Simulation summary

formula & case & theory & remark & result \\
\hline
Si$_{2}$H$_{6}$ on Rh(111) with 9.9 preadsorbed Si atoms per nm² & surface cell area 1.01 nm² & rev-vdW-DF2 & - & length of the longest Si-H bond within the adsorbed species 1.50 Å; length of the Si–Si bond in the adsorbed state 2.35 Å \\
Si$_{2}$H$_{6}$ on Si-terminated C54 TiSi$_{2}$(111) with preadsorbed N(CH$_{3}$)$_{2}$ (3.7 nm⁻²) & surface cell area 1.36 nm² & rev-vdW-DF2 & an adsorbed state may be short-lived; it may split as it lands & length of the longest Si-H bond within the adsorbed species 1.50 Å; length of the Si–Si bond in the adsorbed state 2.35 Å \\
cyclo[C(CH$_{2}$CH$_{3}$)(SiH$_{2}$)CHCHCHCH] on Ru/Si-terminated CsCl-type RuSi(110) & - & rev-vdW-DF2 & - & length of the longest Si-H bond within the adsorbed species 1.72 Å \\
Si2H6 adsorbed on Si-terminated NiSi2(111) precovered with 3.3 acac per nm² & 1.54 nm² cell, acac: acetylacetonate & rev-vdW-DF2 & - & length of the longest Si-H bond within the adsorbed species 1.50 Å; length of the Si–Si bond in the adsorbed state 2.35 Å \\